## methylated a-SiO2 (SiOCH model) with 2.8 Si-CH3 and 1.4 OH per nm², tricarbonyl(2,3-dimethylbutadiene)ruthenium adsorbed, 1.45 nm² cell
r2SCAN+rVV10 results
remark: not checked against measurements; one patch of a glass that a learned potential made; the slab may have a lower form
E_ads of the molecule (negative = bound): -0.69 eV